At the DFT-HSE06 level, tetragonal IrNb (space group #123) (r2SCAN structure) (remark: the lattice has imaginary phonons at 295 K in one or more functionals) shows a v_F (Fermi-surface average) of 8.44 ×10⁵ m/s.